With HSE, we obtain for O8Ti3Zr in No. 65 a calculated E_g of 3.57 eV.